Calculated properties

crystal & space group & system & theory & remark & traction at a rigid opening displacement of 0.25 Å [GPa] & traction at a rigid opening displacement of 0.45 Å [GPa] & traction at a rigid opening displacement of 0.52 Å [GPa] & traction at a rigid opening displacement of 0.65 Å [GPa] & traction at a rigid opening displacement of 0.9 Å [GPa] & traction at a rigid opening displacement of 1.4 Å [GPa] \\
\hline
hexagonal TaN (tantalum(III) nitride) & P-6m2, no. 187 & (10-10) cleavage with V replacing Ta atoms at the fracture plane, WC-type structure, 2.95 V per nm² or 1 per 4 primitive cells of the plane, neutral cell, cut between atomic planes 1.70 Å apart, with N outermost on one side and Ta on the other & r2SCAN & r2SCAN probably overstates the clean faces' magnetism & 46.5 & 58.2 & 58.9 & 56.7 & 41.8 & 12.9 \\